Formula, Case, Method, Remark, Fermi contact term for ¹¹⁵In [MHz], ¹¹⁵In A-tensor principal value (smallest by absolute value) [MHz], Intermediate-magnitude principal value of the ¹¹⁵In hyperfine tensor [MHz], ¹¹⁵In hyperfine interaction along the principal axis of strongest coupling [MHz]
amorphous InGaZnO4, "In atom (neighbours O at 2.02, 2.07, 2.14, 2.18 and 2.28 Å; nearest metal Zn at 3.03 Å; 2.74 Å from the defect) at an O vacancy holding one H (charge 0; as H on metal; the missing O was bonded to 2 In and 1 Ga; nearest metals Ga at 2.1 Å, Ga at 2.3 Å, In at 2.5 Å, In at 2.7 Å and In at 3.4 Å)", r2SCAN, not checked against measurements; a learned potential made the glass; it may ionize in a larger cell; this method's Ga and In couplings were 30 to 70% too small in two measured radicals; the isotropic part lacks core polarization; this form is never the stable one in HSE06, 232, 228, 229, 238
amorphous In-Zn oxide (In:Zn = 1:2), "In atom (neighbours O at 2.12, 2.13, 2.13, 2.15 and 2.16 Å; nearest metal Zn at 2.93 Å; 2.58 Å from the defect) at an O vacancy (charge +1; the missing O was bonded to 2 In and 2 Zn; nearest metals Zn at 2.1 Å, Zn at 2.2 Å, In at 2.3 Å, In at 2.6 Å and Zn at 3.3 Å)", HSE06 on r2SCAN geometries, not checked against measurements; a learned potential made the glass; it may ionize in a larger cell; this method's Ga and In couplings were 30 to 70% too small in two measured radicals; the isotropic part lacks core polarization; this form is never the stable one in HSE06, 60.0, 58.1, 58.6, 63.4
a-InGaZnO (In:Ga:Zn = 1:4:1), "In atom (neighbours O at 2.03, 2.12, 2.24 and 2.25 Å; nearest metal Ga at 3.11 Å; 1.9 Å from the defect) at an O vacancy (charge +1; the missing O was bonded to 1 In and 1 Ga; nearest metals Ga at 1.9 Å, In at 1.9 Å, Ga at 2.7 Å, Zn at 3.0 Å and Ga at 3.6 Å)", r2SCAN, not checked against measurements; a learned potential made the glass; this method's Ga and In couplings were 30 to 70% too small in two measured radicals; the isotropic part lacks core polarization; this form is never the stable one in HSE06, 1690, 1629, 1632, 1808
a-InGaZnO (In:Ga:Zn = 3:1:1), "In atom (neighbours O at 2.07, 2.17, 2.18, 2.19 and 2.40 Å; H at 1.91 Å; nearest metal Zn at 3.05 Å; 1.91 Å from the defect) at interstitial H (charge 0; as H on metal; nearest metals In at 1.9 Å, Ga at 2.0 Å, Zn at 2.4 Å, In at 3.5 Å and Zn at 3.6 Å)", HSE06 on r2SCAN geometries, a learned potential made the glass; the structure isn't a minimum in HSE06; this method's Ga and In couplings were 30 to 70% too small in two measured radicals; the isotropic part lacks core polarization; this form is never the stable one in HSE06, -337, -295, -353, -362
a-InGaZnO (In:Ga:Zn = 3:2:1), "In atom (neighbours O at 2.14, 2.14, 2.19, 2.19, 2.25 and 2.29 Å; nearest metal Ga at 3.20 Å; 4.66 Å from the defect) at an O vacancy (charge +1; the missing O was bonded to 1 In and 2 Ga; nearest metals Ga at 1.8 Å, Ga at 2.1 Å, In at 2.6 Å, Ga at 3.3 Å and Zn at 3.6 Å)", r2SCAN, not checked against measurements; a learned potential made the glass; it may ionize in a larger cell; this method's Ga and In couplings were 30 to 70% too small in two measured radicals; the isotropic part lacks core polarization; this form is never the stable one in HSE06, 127, 126, 126, 131
a-InGaZnO (In:Ga:Zn = 1:1:2), "In atom (neighbours O at 2.10, 2.16, 2.18, 2.19, 2.20 and 2.34 Å; nearest metal Zn at 3.11 Å; 3.91 Å from the defect) at interstitial H (charge 0; as H on metal; nearest metals Zn at 1.7 Å, In at 1.8 Å, Zn at 2.7 Å, Ga at 3.3 Å and In at 3.4 Å)", LAK on r2SCAN geometries, a learned potential made the glass; the structure isn't a minimum in HSE06; the isotropic part lacks core polarization; this form is never the stable one in HSE06, -112, -110, -112, -114
a-InGaZnO (In:Ga:Zn = 5:1:6), "In atom (neighbours O at 2.08, 2.11, 2.12, 2.13 and 2.19 Å; nearest metal Ga at 3.07 Å; 4.79 Å from the defect) at an O vacancy (charge +1; the missing O was bonded to 2 In and 1 Ga; nearest metals Ga at 1.6 Å, In at 2.0 Å, Zn at 3.2 Å, Zn at 3.3 Å and In at 3.3 Å)", r2SCAN, not checked against measurements; a learned potential made the glass; this method's Ga and In couplings were 30 to 70% too small in two measured radicals; the isotropic part lacks core polarization; this form is never the stable one in HSE06, 24.7, 22.0, 22.8, 29.2
amorphous ternary oxide containing indium and gallium in a mole ratio of 1 to 1, "In atom (neighbours O at 2.02, 2.11, 2.13, 2.16 and 2.22 Å; nearest metal In at 3.12 Å; 2.3 Å from the defect) at an O vacancy (charge +1; the missing O was bonded to 3 In and 1 Ga; nearest metals Ga at 1.8 Å, In at 2.3 Å, In at 2.6 Å, In at 2.7 Å and Ga at 3.6 Å)", LAK on r2SCAN geometries, not checked against measurements; a learned potential made the glass; the isotropic part lacks core polarization; this form is never the stable one in HSE06, 149, 133, 136, 180
amorphous In-Zn oxide (In:Zn = 1:5), "In atom (neighbours O at 2.06, 2.11, 2.19 and 2.19 Å; nearest metal Zn at 2.68 Å; 2.32 Å from the defect) with the most spin in its sphere at an O vacancy (charge +1; the missing O was bonded to 2 In and 2 Zn; nearest metals Zn at 2.0 Å, In at 2.3 Å, Zn at 2.5 Å, In at 2.9 Å and Zn at 3.3 Å)", LAK on r2SCAN geometries, not checked against measurements; a learned potential made the glass; it may ionize in a larger cell; the isotropic part lacks core polarization; this form is never the stable one in HSE06, 2026, 1984, 1990, 2104
a-InGaZnO (In:Ga:Zn = 3:1:2), "In atom (neighbours O at 2.07, 2.14, 2.28 and 2.29 Å; nearest metal In at 2.98 Å; 1.96 Å from the defect) with the most spin in its sphere at an O vacancy (charge +1; the missing O was bonded to 3 In and 1 Ga; nearest metals In at 2.0 Å, In at 2.2 Å, In at 2.3 Å, Ga at 2.9 Å and Zn at 3.2 Å)", r2SCAN, not checked against measurements; a learned potential made the glass; this method's Ga and In couplings were 30 to 70% too small in two measured radicals; the isotropic part lacks core polarization; this form is never the stable one in HSE06, 2495, 2430, 2431, 2623
amorphous In-Ga oxide (In:Ga = 3:1), "In atom (neighbours O at 2.05, 2.12, 2.13, 2.14 and 2.20 Å; nearest metal In at 3.12 Å; 2.82 Å from the defect) at an O vacancy (charge +1; the missing O was bonded to 3 In; nearest metals In at 2.1 Å, In at 2.3 Å, In at 2.4 Å, In at 2.8 Å and Ga at 3.7 Å)", HSE06 on r2SCAN geometries, not checked against measurements; a learned potential made the glass; it may ionize in a larger cell; this method's Ga and In couplings were 30 to 70% too small in two measured radicals; the isotropic part lacks core polarization; this form is never the stable one in HSE06, 177, 173, 174, 183
amorphous ternary oxide containing indium and zinc in a mole ratio of 1 to 3, "In atom (neighbours O at 2.04, 2.07, 2.08 and 2.10 Å; nearest metal Zn at 3.10 Å; 2.45 Å from the defect) at an O vacancy (charge +1; the missing O was bonded to 2 In and 2 Zn; nearest metals Zn at 1.8 Å, Zn at 2.3 Å, In at 2.4 Å, In at 2.6 Å and Zn at 2.8 Å)", LAK on r2SCAN geometries, not checked against measurements; a learned potential made the glass; it may ionize in a larger cell; the isotropic part lacks core polarization; this form is never the stable one in HSE06, 114, 110, 111, 122
amorphous In-Zn oxide (In:Zn = 5:1), "In atom (neighbours O at 2.14, 2.19, 2.19, 2.19, 2.25 and 2.27 Å; nearest metal In at 3.21 Å; 4.84 Å from the defect) at an O vacancy (charge +1; the missing O was bonded to 4 In; nearest metals In at 1.9 Å, In at 2.1 Å, In at 2.4 Å, In at 2.9 Å and In at 3.7 Å)", LAK on r2SCAN geometries, not checked against measurements; a learned potential made the glass; it may ionize in a larger cell; the isotropic part lacks core polarization; this form is never the stable one in HSE06, 82.0, 80.0, 80.0, 86.0
amorphous In-Zn oxide (In:Zn = 2:1), "In atom (neighbours O at 2.08, 2.08, 2.09 and 2.16 Å; nearest metal In at 3.17 Å; 2.12 Å from the defect) at an O vacancy (charge +1; the missing O was bonded to 3 In; nearest metals In at 1.9 Å, In at 2.1 Å, In at 2.2 Å, Zn at 3.5 Å and Zn at 3.6 Å)", HSE06 on r2SCAN geometries, not checked against measurements; a learned potential made the glass; the structure isn't a minimum in HSE06; it may ionize in a larger cell; this method's Ga and In couplings were 30 to 70% too small in two measured radicals; the isotropic part lacks core polarization; this form is never the stable one in HSE06, 565, 546, 547, 602
amorphous In-Ga oxide (In:Ga = 1:2), "In atom (neighbours O at 2.05, 2.09, 2.10, 2.13 and 2.54 Å; nearest metal Ga at 3.08 Å; 5.06 Å from the defect) at an O vacancy (charge +1; the missing O was bonded to 3 Ga; nearest metals Ga at 2.0 Å, Ga at 2.1 Å, Ga at 2.4 Å, Ga at 2.8 Å and Ga at 3.3 Å)", LAK on r2SCAN geometries, not checked against measurements; a learned potential made the glass; the isotropic part lacks core polarization; this form is never the stable one in HSE06, 211, 206, 206, 221
amorphous In-Ga oxide (In:Ga = 1:5), "In atom (neighbours O at 2.08, 2.11, 2.15, 2.19 and 2.44 Å; nearest metal Ga at 3.15 Å; 4.59 Å from the defect) at an O vacancy (charge +1; the missing O was bonded to 4 Ga; nearest metals Ga at 1.9 Å, Ga at 2.1 Å, Ga at 2.4 Å, Ga at 2.4 Å and Ga at 3.2 Å)", LAK on r2SCAN geometries, not checked against measurements; a learned potential made the glass; the isotropic part lacks core polarization; this form is never the stable one in HSE06, 206, 202, 202, 215